Simulation summary

Calculations on K2YBiSe4 (P2/m) with DFT (PBEsol) (remark: doubtful) yield a hole eff. mass (directional harmonic avg.) of 0.852 m₀. With DFT-LDA, we obtain for Ga2AlP2As (Imm2) a hole eff. mass (directional harmonic avg.) of 0.234 m₀. Calculations on Cs3SO4F (P-43m) with vdW-DF2 (remark: doubtful) yield a hole eff. mass (directional harmonic avg.) of 2.598 m₀. Calculations on In2GeF4 (I4/mmm) with MS0 yield a hole eff. mass (directional harmonic avg.) of 2.000 m₀.